First-principles data

Task: estimate the DFT (PBEsol) result for Li7PH4 in I4/mmm, No. 139.
Answer: formation energy -0.50 eV/atom

Q: What does DFT (PBE) give for CsHoCdTe3 in Cmcm, No. 63?
A: The formation energy is -1.09 eV/atom.

Task: estimate the DFT (r2SCAN) result for KAg2Bi in Cmmm, No. 65.
Answer: formation energy 0.05 eV/atom

Task: estimate the DFT (r2SCAN) result for PdPtCuZn in F-43m, No. 216.
Answer: formation energy -0.43 eV/atom

Q: What does DFT (r2SCAN) give for Mn8Co5Pd3 in Pm-3m, No. 221?
A: The formation energy is -0.20 eV/atom.

Q: What does r²SCAN+D4 give for POI3 in Pnma, No. 62?
A: The formation energy is -0.55 eV/atom.

Q: What does DFT (r2SCAN) give for Li3Mn2SnAs in P4/nmm, No. 129?
A: The formation energy is -0.48 eV/atom.

Q: What does hybrid DFT (HSE06) give for K3NaO2 in P4/nmm?
A: The formation energy is -0.99 eV/atom.

Task: estimate the DFT (r2SCAN) result for PtSbTe in P213, No. 198.
Answer: formation energy -0.43 eV/atom

Q: What does DFT (r2SCAN) give for TaOsIrSi in C2/m, No. 12?
A: The formation energy is -0.57 eV/atom.

Task: estimate the DFT (r2SCAN) result for K2GeF6 in P63mc.
Answer: formation energy -3.00 eV/atom
As measured, K2GeF6 (P-3m1) has a formation enthalpy of -2603 kJ/mol (298 K).

Task: estimate the r²SCAN+U result for MnPdF4 in Cmmm.
Answer: formation energy -2.19 eV/atom

Task: estimate the DFT (PBE) result for BaAl2Ge2 in Pnma, No. 62.
Answer: formation energy -0.41 eV/atom

Q: What does DFT (PBE) give for Ag2La2Ti3O10 in I4/mmm?
A: The formation energy is -2.65 eV/atom.

Q: What does DFT (r2SCAN) give for Na2HfS3 in C2/m, No. 12?
A: The formation energy is -1.72 eV/atom.

Q: What does DFT (r2SCAN) give for MoOsH in Pmma, No. 51?
A: The formation energy is 0.01 eV/atom.

Q: What does r²SCAN+U give for RbFe2F6 in Fmmm, No. 69?
A: The formation energy is -2.69 eV/atom.

Q: What does r²SCAN+rVV10 give for InGeTe3 in R-3, No. 148?
A: The formation energy is -0.27 eV/atom.

Task: estimate the DFT (r2SCAN) result for NaBeAs in P-6m2, No. 187.
Answer: formation energy -0.51 eV/atom

Task: estimate the r²SCAN+rVV10 result for VI2 in Pnma, No. 62.
Answer: formation energy -0.81 eV/atom
In the lab, VI2 (CdI2 type, P-3m1) shows a formation enthalpy of -252 kJ/mol.

Task: estimate the DFT (r2SCAN) result for CsTl3F4 in Pm.
Answer: formation energy -2.12 eV/atom

Task: estimate the DFT (r2SCAN) result for La2GdNi6 in P-3m1, No. 164.
Answer: formation energy -0.28 eV/atom

Task: estimate the r²SCAN+U+rVV10 result for MnCl2·2H2O in C2/m.
Answer: formation energy -1.29 eV/atom
In experiments on it, the formation enthalpy is -1092 kJ/mol for MnCl2(H2O)2 (monoclinic).

Q: What does DFT (r2SCAN) give for CeCoSi in P4/nmm, No. 129?
A: The formation energy is -0.64 eV/atom.

Q: What does r²SCAN+D4 give for CH3SBr in P21, No. 4?
A: The formation energy is -0.11 eV/atom.

Q: What does r²SCAN+rVV10 give for zincblende BePo?
A: The formation energy is -0.12 eV/atom.

Task: estimate the DFT (r2SCAN) result for ScBC2 in Amm2, No. 38.
Answer: formation energy 0.00 eV/atom

Q: What does HSEsol give for MgTe2O5 in Pbcn?
A: The formation energy is -1.54 eV/atom.

Q: What does DFT (r2SCAN) give for Cu3S2 in F-43m (no spin)?
A: The formation energy is -0.25 eV/atom.

Task: estimate the DFT (PBE) result for Y3Cu5Be2Si5 in Imm2, No. 44.
Answer: formation energy -0.52 eV/atom

Task: estimate the r²SCAN+U+rVV10 result for VOI2 in Imm2.
Answer: formation energy -1.16 eV/atom

Task: estimate the r²SCAN+rVV10 result for Li2MnOSe in P4/mmm.
Answer: formation energy -1.57 eV/atom